Simulation summary

Task: estimate the DFT (r2SCAN) result for AlGa4Ag3Ca2 [P-4m2].
Answer: real part of the dielectric constant at a wavelength of 633 nm -7.5 and ε″(633 nm) 9.8